Calculated properties

Crystal	Space group	System	Functional	Volume [A^3/atom]
Ag2PbTiO4	#164	at a pressure of 4 GPa	DFT (LDA)	13.5